MnCuTlN₂ (P4̄m2)
functional: DFT (PBEsol)
E_f: 0.28 eV/atom

ReBa₃H₇ (P6₃/mmc)
functional: DFT (PBE)
E_f: -0.37 eV/atom

BaNiO3-type barium titanium sulfide
functional: DFT (PBE)
E_f: -1.69 eV/atom

Mg2CdSnSe4 (Pmm2)
functional: vdW-DF
E_f: -0.63 eV/atom

GaBNAs (P-6m2)
functional: DFT (PBEsol)
remark: doubtful: it includes the strain energy of another functional's geometry
E_f: 0.10 eV/atom

PbSi3C2Ge2 (P3m1)
functional: PET-OMat-S (machine-learned potential)
remark: doubtful: it includes the strain energy of another functional's geometry
E_f: 0.23 eV/atom

In₂BiLaO₆ (R32)
functional: DFT (PBEsol)
E_f: -1.92 eV/atom

Pb3Ti3WO12 (R3)
functional: DFT (PBEsol)
E_f: -2.26 eV/atom